## BaBeLa₂O₅ [I4/mcm]
PBEsol, of the electrons alone, at long wavelengths results
refractive index n: 2.199
birefringence Δn: 0.087